r2SCAN predicts that the Ca2Ga2Se2S3(001) surface (P1) has a surface energy per unit area of 0.37 J/m².
r2SCAN+D4 predicts that the (10-17) facet of lithium hafnium iodide Li2HfI6 (R-3) has a surface energy per unit area of 0.12 J/m².
r2SCAN gives the (103) facet of yttrium nickel copper silicide YNiCuSi2 (I-4m2) (no spin) a surface energy per unit area of 1.51 J/m².
r2SCAN+rVV10 gives the kesterite Cu2ZnSnS4(213) surface (remark: may be polar) a surface energy per unit area of 0.70 J/m².
r2SCAN+rVV10 gives the (10-14) surface of In2BiTe (R-3m) a surface energy per unit area of 0.39 J/m².
r2SCAN+rVV10 gives the I3Br(010) surface (P-1) a surface energy per unit area of 0.14 J/m².
r2SCAN predicts that the (131) surface of TaNb5C6 (C2/m) has a surface energy per unit area of 1.59 J/m².
r2SCAN predicts that the (010) surface of V6O11 (P-1) has a surface energy per unit area of 1.06 J/m².
r2SCAN predicts that the (012) facet of potassium zinc titanium oxide K2ZnTiO4 (Pca21) has a surface energy per unit area of 0.61 J/m².
r2SCAN predicts that the (11-1) facet of zinc hafnium titanium oxide Zn16HfTi7O32 (C2/m) has a surface energy per unit area of 1.22 J/m².
r2SCAN gives the (150) facet of strontium calcium magnesium phosphide SrCaMgP2 (Cmc21) a surface energy per unit area of 0.80 J/m².
r2SCAN+rVV10 predicts that the (001) facet of silver indium aluminum selenide AgIn4AlSe8 (P-42m) (remark: may be polar) has a surface energy per unit area of 0.42 J/m².
r2SCAN gives the (111) facet of Li2PdAl intermetallic (F-43m) a surface energy per unit area of 0.81 J/m².
r2SCAN predicts that the CuAu2SbO4(001) surface (P1) has a surface energy per unit area of 0.41 J/m².
r2SCAN gives the (112) surface of Fe6CoSi (P4/mmm) a surface energy per unit area of 2.37 J/m².
r2SCAN gives the TlAg16Ga7B8Se32(110) surface (I-4) a surface energy per unit area of 0.28 J/m².
r2SCAN gives the (10-12) facet of hafnium zirconium nitride Hf2Zr3N4 (P-3m1) a surface energy per unit area of 1.92 J/m².
r2SCAN predicts that the (10-10) facet of magnesium aluminum antimonide Mg14AlSb (P-6m2) has a surface energy per unit area of 0.64 J/m².
r2SCAN predicts that the (221) facet of yttrium hafnium oxide YHf3O (Pm-3m) has a surface energy per unit area of 1.42 J/m².
r2SCAN predicts that the (0001) facet of titanium copper nitride Ti2CuN (P63/mmc) has a surface energy per unit area of 1.93 J/m².
r2SCAN+rVV10 predicts that the (20-1) facet of silver zinc gallium sulfide AgZnGaS3 (Cm) has a surface energy per unit area of 0.65 J/m².
r2SCAN+rVV10 predicts that the (201) facet of tantalum ruthenium boride TaRuB (Pmma) has a surface energy per unit area of 3.50 J/m².
r2SCAN predicts that the (211) facet of V2MoRe intermetallic (Fm-3m) has a surface energy per unit area of 3.48 J/m².
r2SCAN+rVV10 gives the (01-12) facet of praseodymium thorium arsenide Pr3Th5As8 (R-3m) a surface energy per unit area of 0.97 J/m².
r2SCAN gives the (101) facet of barium tungsten oxide Ba2WO5 (Pnma) a surface energy per unit area of 0.51 J/m².
r2SCAN gives the (11-1) facet of zinc zirconium titanium oxide Zn16ZrTi7O32 (C2/m) a surface energy per unit area of 1.26 J/m².
r2SCAN predicts that the (100) surface of cubic perovskite BaMoO3 (Pm-3m) has a surface energy per unit area of 1.26 J/m².
r2SCAN+D4 gives the Ag4Ta7(PF6)F42(001) surface (P1) a surface energy per unit area of 0.15 J/m².
r2SCAN+rVV10 predicts that the (100) surface of CaAs2P (P-1) has a surface energy per unit area of 0.55 J/m².
r2SCAN predicts that the (101) surface of Ti4BN3 (C2/m) has a surface energy per unit area of 1.48 J/m².
r2SCAN predicts that the (021) surface of GdMg2Cu (Cmcm) has a surface energy per unit area of 1.13 J/m².
r2SCAN predicts that the (10-2) facet of calcium bismuth selenide CaBi2Se4 (P2/m) has a surface energy per unit area of 0.24 J/m².